Computed values

## gallium(III) nitride, cadmium on the gallium site adjacent to sulfur on the nitrogen site (CdGa–SN), charge 0, atom: Cd with 3 N at 2.14 to 2.15 Å and 1 S at 2.42 Å, part of the defect
PBEsol ΔSCF on r2SCAN geometries results
remark: such values missed their lab check, which had only other elements
Cd 3d core-level binding energy shift relative to substitutional Cd on the Ga site in charge state -1: 0.74 eV